Simulation summary

With SOGGA, we obtain for Y2AuCuSi2 (P-6m2) a mean density of states in a window of roughly ±0.2 eV centred on E$_F$ of 0.484 states/eV per atom.

Calculations on the (110) surface of WCr (Pm-3m) (4.2 Å film) with HSE06 yield a mean density of states in a window of roughly ±0.2 eV centred on E$_F$ of 0.943 states/eV per atom.

With r2SCAN, we obtain for a slab model of the (001) surface of Ba$_3$Ag$_2$Sn$_2$ (thickness ≈ 8 Å, indices referred to the ordered cell, Si substituted for the outermost Sn) a mean density of states in a window of roughly ±0.2 eV centred on E$_F$ of 0.616 states/eV per atom.

Calculations on the (11-20) surface of SrLaCu2As2 (P-3m1) (8.3 Å film) with PBEsol (remark: doubtful: the average over energy may be far from the value at the Fermi level itself, and can even change the other way) yield a mean density of states in a window of roughly ±0.2 eV centred on E$_F$ of 0.449 states/eV per atom.

With r2SCAN+SOC, we obtain for tetragonal Hf$_4$RuRh$_3$ (I4/mmm) a mean density of states in a window of roughly ±0.2 eV centred on E$_F$ of 0.746 states/eV per atom.

Calculations on a (10-10) film of Mg5Cu (about 9 Å thick ({11-20} on the underlying hexagonal axes)) with optB88-vdW yield a mean density of states in a window of roughly ±0.2 eV centred on E$_F$ of 0.484 states/eV per atom.

With LDA, we obtain for the (10$\bar{1}$0) trigonal Fe$_2$Co$_3$Ga surface (P$\bar{3}$m1) (3.4 Å thick film) a mean density of states in a window of roughly ±0.2 eV centred on E$_F$ of 1.130 states/eV per atom, a degree of spin polarisation around E$_F$ of -55.50 % and a highest spin magnetic moment among all atomic sites of 2.898 μB.

Calculations on the (11$\bar{2}$0) trigonal Ir$_2$Co$_3$Ag surface (P3m1) (5.3 Å thick film) with PBEsol yield a mean density of states in a window of roughly ±0.2 eV centred on E$_F$ of 1.222 states/eV per atom, a degree of spin polarisation around E$_F$ of -30.28 % and a highest spin magnetic moment among all atomic sites of 1.925 μB.

Calculations on L12 AuCu3 (Pm-3m) with HSE06 yield a mean density of states in a window of roughly ±0.2 eV centred on E$_F$ of 0.209 states/eV per atom and an average Fermi velocity of 10.84 10⁵ m/s.

Calculations on the (100) tetragonal La$_5$InSe$_4$ surface (I4/m) (9.7 Å thick film) with PBEsol yield a mean density of states in a window of roughly ±0.2 eV centred on E$_F$ of 0.619 states/eV per atom.

With HSE06, we obtain for a slab model of the (10$\bar{1}$0) surface of Sc$_3$Ru$_2$NiSn$_3$ (thickness ≈ 13 Å, indices referred to the ordered cell, Lu substituted for the outermost Sc) a mean density of states in a window of roughly ±0.2 eV centred on E$_F$ of 0.654 states/eV per atom.

Calculations on the (001) surface of CaPd2Sb (Pnma) (9.1 Å film) with HSE06 yield a mean density of states in a window of roughly ±0.2 eV centred on E$_F$ of 0.342 states/eV per atom.